Computed values

Crystal	System	Theory	Remark	lg of the substrate-to-substrate uptake rate ratio, Ru(0001) divided by SiO₂, T = 150 °C	lg of the substrate-to-substrate uptake rate ratio, Ru(0001) divided by SiO₂, T = 250 °C
bare Ru(0001) versus amorphous SiO2 with 4.1 OH per nm²	initial uptake of (1-ethyl-1,4-cyclohexadiene)(ethylbenzene)ruthenium after the inhibitor butylphosphonic acid (100 Pa; a full layer wherever it stays), precursor at 10 Pa	transition-state theory on r2SCAN+rVV10 (no better than guessing on published processes)	this method missed its lab check on sticking probabilities; first steps on ideal surfaces, not a film's selectivity; one patch of a glass that a learned potential made; the reference surface relaxed to a lower form; the slab has a lower form; this approach missed its lab check on selectivity; uptake on Ru(0001) may be too low; uptake on SiO2 may be too low	-44.0	-36.5